First-principles data

We ran r²SCAN on the Zr₃GaC (001) surface [Cmcm] (top layer ZrGa, then Zr) and found that its work function φ is 3.81 eV.
When the Ca₂Ni₃CuSi₂ (0001) surface [P3m1] (top layer Ca, then Ni) is calculated with r²SCAN, the work function φ is 3.30 eV.
When the SmZn₂Al₂ (101) surface [I4/mmm] (top layer a half-occupied layer of Sm, then Al) is calculated with r²SCAN, the work function φ is 3.39 eV.
We ran r²SCAN on the Heusler Co₂VSi (100) surface (top layer VSi, then 2 Co) and found that its work function φ is 4.08 eV.
We ran r2SCAN+rVV10 on the YbPo (100) surface [Fm3̄m] (top layer YbPo, then YbPo) and found that its work function φ is 2.90 eV.
We ran r2SCAN+rVV10 on the Cu₂AuGaTe₄ (101) surface [I4̄2m] (top layer a half-occupied layer of Au, then Te) and found that its work function φ is 5.17 eV.
We ran r²SCAN on the HfVGe (101) surface [P4/nmm] (top layer Hf, then Hf) and found that its work function φ is 3.80 eV.
When the (001) surface of SrAuZn2Al [Imm2] (ending in Zn over ZnAl) is calculated with r²SCAN, the work function φ is 4.19 eV.
When the (110) surface of DyPdGa2 [Cmcm] (ending in Dy over Pd) is calculated with r²SCAN, the work function φ is 3.00 eV.
When the (110) surface of In [I4/mmm] (ending in half a plane of In over In) is calculated with r²SCAN, the work function φ is 4.05 eV. Measurements on In (tetragonal, I4/mmm) find a work function of 4.12 eV.
We ran r²SCAN on the (101) surface of V5SiB2 [I4/mcm] (ending in half a plane of V over V and B) and found that its work function φ is 3.71 eV.
When the (11-20) surface of Ca4Ag3Sn [R-3m] (ending in Ca4Ag3Sn over Ca4Ag3Sn) is calculated with r²SCAN, the work function φ is 3.02 eV.